DFT results

Ge(111) with a single hydrogen atom chemisorbed on each first-layer germanium atom, etch step (*Ge)3GeH + H2O(g) + H2O(g) → (*Ge)2GeH(OH) + *GeH + H2O(g) (H2O breaking the Ge-Ge back bond, with a second H2O as the proton's relay), in-plane cell area of 1.25 nm² by transition-state theory on HSE06-D3(BJ)//r2SCAN+rVV10 (remark: r2SCAN+rVV10 missed its lab check on barriers) → log10 of the rate constant of crossing the barrier in s⁻¹ (from the adsorbed state, 25 °C) -34.0, log10 of the rate constant of crossing the barrier in s⁻¹ (from the adsorbed state, 250 °C) -15.3, log10 of the rate constant of crossing the barrier in s⁻¹ (from the adsorbed state, 600 °C) -5.5
EtSH adsorbed on Si0.5Ge0.5(100)-(2×1), with one Cl on each dimer atom, 0.82 intact molecules per nm² by ωB97M-V//r2SCAN+rVV10 (remark: not checked against measurements; one random arrangement of the alloy) → adsorption energy (negative if bound) -0.27 eV
2H-MoS2 (space group P63/mmc), Ca on Mo's site, with the pure elements as reservoirs by rev-vdW-DF2 with HSE06 band edges (remark: not checked against measurements) → formation energy with Fermi level in mid gap 2.21 eV, most stable charge with Fermi level in mid gap -2 e
gaseous SnMe3(OPh)⁻, doublet, anion of: trimethyl(phenoxo)tin by ωB97X-D3(BJ) → zero-point energy 5.433 eV
gas-phase dissociative ionization e⁻ + W(NtBu)2 → W(NtBu) + NtBu⁺ (rearranged) + 2 e⁻ by r2SCAN-D4//ωB97X-D3(BJ) (remark: not checked against measurements) → thermochemical threshold energy at 0 K 11.42 eV
NiCl2 bulk phase (space group R-3m), etch reaction NiCl2(s) + 2 H2O(g) → Ni(OH)2(g) + 2 HCl(g) by r2SCAN+rVV10 → overall reaction energy per atom removed 4.29 eV
a single Co adatom on two layers of pseudomorphic Co on Cu(111) by RPBE (remark: the same calculation in r2SCAN+rVV10 missed its lab check on metal adatoms; the added element's arrangement is assumed) → adsorption energy from the free atom (negative if bound) -3.425 eV
monoclinic HfO2 (space group P21/c), interstitial Mo, charge +1, spin 1/2, about C1 symmetry, nucleus: O with 1 Mo at 2.10 Å and 3 Hf at 2.10 to 2.18 Å, 2.1 Å from the atom with the most spin by r2SCAN on HSE06 geometries → quadrupole coupling eQVzz/h of ¹⁷O -2.09 MHz, net spin on the atom (in its Voronoi cell) 0.024 electrons
Si4O5N2 on (001) silicon, Si dangling bond (backed by three Si, a model of the Pb1 centre) near the interface, 1.0 Å into the Si from interface 2, total charge 0, reaction: Si-H → bare Si + H in a nearby bond by r2SCAN meta-GGA (remark: one path at one site in one model; the products have a lower arrangement; only H's modes are counted; the same calculation in HSE06 missed its lab check) → zero-point correction to the forward barrier (with hydrogen) -0.065 eV, zero-point correction to the forward barrier (with deuterium) -0.046 eV, zero-point correction to the reverse barrier (with hydrogen) -0.072 eV, zero-point correction to the reverse barrier (with deuterium) -0.051 eV, zero-point correction to the reaction energy (with hydrogen) 0.006 eV, zero-point correction to the reaction energy (with deuterium) 0.005 eV
pair of neutral Mg and Ta atoms in vacuum, lab energies for Ta on stationary Mg, classical scattering off the repulsive wall of the lowest electronic state found by scalar-relativistic r2SCAN (remark: not checked against measurements) → nuclear stopping cross section (at 844 eV) 674 eV Å², nuclear stopping cross section (at 2533 eV) 1180 eV Å², nuclear stopping cross section (at 8445 eV) 2000 eV Å², nuclear stopping cross section (at 25335 eV) 3030 eV Å²
gaseous GaMe(OMe)2⁺, doublet, rearranged, cation of: dimethoxo(methyl)gallium by ωB97X-D3(BJ) → Hirshfeld charge on the Ga atom 0.76 e, Hirshfeld spin population on the Ga atom 0.03
wurtzite GaN, point defect Ni_Ga, RTA at 300 K, 1×10^20 uncharged defects per cm³, each with 3 unpaired electrons by r2SCAN + T-matrix and Boltzmann transport (remark: this method missed its lab check; leaves out scattering by the defect's spin or reorientation) → phonon frequency (below which 50% of the heat is carried) 3.2 THz, phonon mean free path (below which 50% of the heat is carried) 410 nm